{"compound": "InGa5As5Sb", "space_group": "Pm, #6", "method": "DFT-HSE06", "calculated widest gap near the Fermi level [eV]": 0.599, "calculated gap between filled and empty levels [eV]": 0.599}
{"compound": "V3Ga2N", "space_group": "P4_132, #213", "system": "C atom occupying a N lattice site (C_N), 12.5% C substitution", "method": "r2SCAN+D3(BJ)-ATM", "density of states within about 0.4 eV of the Fermi level [states/eV per atom]": 0.565}
{"compound": "VSe2", "space_group": "P-6m2, #187", "system": "atomically thin sheet, layer number N = 1", "method": "rVV10", "ionization potential [eV]": 5.7}
{"compound": "Sc3Ti3FeBi2", "space_group": "P-62m, #189", "method": "TPSS", "magnetic moment [μB/atom]": 0.3}
{"compound": "Cd3Zn2SSe4", "space_group": "Cm, #8", "system": "neutral antisite Zn on the Cd sublattice (Zn_Cd) (next to 4 Se), 30-atom simulation cell", "method": "DFT-r2SCAN", "mean outward shift of the defect site's first shell of neighbours [Å]": -0.156, "largest shift of a host atom [Å]": 0.214}
{"compound": "La2RuPd", "space_group": "Fm-3m, #225", "system": "(110) face, 10.1 Å thick film", "method": "r2SCAN+SOC", "work function [eV]": 2.9}
{"compound": "AlPS3Se", "space_group": "P1", "method": "DFT-r2SCAN", "volume [Å³/atom]": 24}
{"compound": "FeNbF6", "space_group": "Fm-3m", "system": "neutral F vacancy, 32-atom cell, from the pure elements", "method": "r2SCAN+rVV10", "formation energy [eV]": 5.5}
{"compound": "CdSn5Se6", "space_group": "C2/m", "system": "neutral Sn-on-Se antisite (site 2 of 2), 36-atom cell, from the pure elements", "method": "MACE-MPA-0 (machine-learned potential)", "formation energy [eV]": 1.4}
{"compound": "Nb2CN", "space_group": "Cmc2_1, #36", "system": "(110) face, 8.2 Å thick film", "method": "r2SCAN+SOC", "density of states within about 0.2 eV of the Fermi level [states/eV per atom]": 0.495}
{"compound": "La4AsPTe2", "space_group": "Pmm2", "method": "DFT (LDA)", "density of states within about 0.4 eV of the Fermi level [states/eV per atom]": 0.458}
{"compound": "Hf2FePdSb2", "space_group": "I-42d, #122", "method": "DFT-r2SCAN", "elastic constant C44 [GPa]": 72.72, "Poisson's ratio (Hill average)": 0.287, "longitudinal speed of sound in a polycrystal [km/s]": 4.734, "transverse speed of sound in a polycrystal [km/s]": 2.588, "elastic Debye temperature [K]": 318.1}
{"compound": "Cu2Al2S3Te", "space_group": "C2", "system": "I substituting for S (site 1 of 2), 1 in 12", "method": "DFT-r2SCAN", "calculated widest gap near the Fermi level [eV]": 0.730, "calculated gap between filled and empty levels [eV]": 0.000}
{"compound": "Fe2Co2Pt", "space_group": "R3m, #160", "system": "neutral antisite Pt on the Fe sublattice (Pt_Fe) (next to 6 Co and 6 Fe), 35-atom cell, μi = μi(pure element)", "method": "DFT-r2SCAN", "formation energy [eV]": -0.4}
{"compound": "Ti2In3", "space_group": "P4/m, #83", "method": "DFT-PBEsol", "remark": "without LO-TO splitting", "highest zone-center phonon [cm-1]": 242}
{"compound": "BeB2C2", "space_group": "Pmmn, #59", "system": "neutral antisite Be on the B sublattice (Be_B) (site 3 of 3), 40-atom cell, μi = μi(pure element)", "method": "DFT (LDA)", "remark": "doubtful: it includes the strain energy of another functional's geometry", "formation energy [eV]": 2.7}
{"compound": "GaAlAsSb", "space_group": "Pmm2", "method": "DFT-r2SCAN", "density of states within about 0.4 eV of the Fermi level [states/eV per atom]": 0.386}
{"compound": "TaPtAl", "space_group": "F-43m, #216", "method": "DFT-HSE06", "calculated widest gap near the Fermi level [eV]": 1.214, "calculated gap between filled and empty levels [eV]": 1.214}
{"compound": "YPd2Si", "space_group": "P63/mmc", "system": "(10-10) surface, 3.7 Å film", "method": "DFT-r2SCAN", "mean distance to the nearest neighbour [Å]": 2.577, "distance between the film's outermost nuclei [Å]": 2.461, "shortest distance between two atoms [Å]": 2.554}
{"compound": "Ag2Zn8Ga", "space_group": "C2/m", "system": "(100) surface, 20.1 Å film", "method": "DFT-HSE06", "calculated band gap [eV]": 0.0}
{"compound": "Sc2Mo2BC2", "space_group": "P1", "method": "DFT-r2SCAN", "density [g/cm³]": 5.588, "mean distance to the nearest neighbour [Å]": 2.143, "lattice constant a [Å]": 5.755, "lattice constant b [Å]": 6.394, "lattice constant c [Å]": 6.405, "mean distance from C to its 2 nearest neighbours [Å]": 2.062}
{"compound": "Co3Ni", "space_group": "Pm-3m, #221", "method": "LDA+SOC", "magnetic moment [μB/atom]": 1.3}
{"compound": "TaRuCoZn", "space_group": "F-43m, #216", "system": "(110) face, 12.7 Å thick film", "method": "BLYP", "remark": "doubtful: it includes the strain energy of another functional's geometry", "surface energy [J/m2]": 1.9}
{"compound": "ordered GaSb0.25As0.75", "space_group": "Amm2, #38", "method": "TPSSh", "calculated band gap [eV]": 0.7, "measured": "GaSb0.25As0.75 (alloy, F-43m): band gap = 1.08 eV (film, 300 K, photoemission)"}